lanthanum yttrium oxide (LaYO<sub>3</sub>) (P3m1, no. 156), (11-20) facet, 5.7 Å film | PBE0@PBE | calculated minimum vertical band gap: 4.870 eV